[r2SCAN] CaAg3Ga2 (space group Cmmm): elastic constant C11 = 120 GPa, elastic constant C12 = 50.1 GPa, elastic constant C13 = 46.6 GPa, elastic constant C22 = 112 GPa, elastic constant C23 = 52.3 GPa, elastic constant C33 = 157 GPa
[r2SCAN+rVV10 shifted to the HSE06 gap] KCaTmBr6 (space group #163): refractive index perpendicular to the c axis at 589 nm = 1.77, refractive index n in the crystallographic c direction at λ = 589 nm = 1.76